First-principles data

## BaPdO3 in Pm-3m
LDA (VWN) results
remark: doubtful: it includes the strain energy of another functional's geometry
relative energy E_rel (reference: P63mc structure): 122.7 meV per atom